Simulation summary

Mn5GeO12 in Cmmm was studied in r2SCAN+U, where its crystal density equals 5.37 g/cm3.

BaLa2MnO6 in Cmc21 was studied in r2SCAN+U, where its crystal density equals 6.03 g/cm3 and its energy relative to the most stable decomposition products equals 130 meV per atom.